- slab model of the orthorhombic Pbcn HfO2 (101) surface (free-standing, 8 cation layers), indexed on a 4.9 × 5.7 × 5.2 Å cell, with 2 H2O taken up on each face per 41 Å² cell: one-shot HSE06 on r²SCAN+rVV10 orbitals and geometries (remark: the same calculation in r2SCAN+rVV10 missed its lab check; the bare film is only metastable) energy change from the bare film (per H2O taken up, negative if favorable) -1.649 eV